AgAlSnTe$_2$S$_2$ (space group C2) by DFT-LDA (remark: doubtful: it includes the strain energy of another functional's geometry) → ΔH$_{mix}$ relative to AgAlSnTe$_4$ (I$\bar{4}$) and AgAlSnS$_4$ (I$\bar{4}$) 20.52 meV atom⁻¹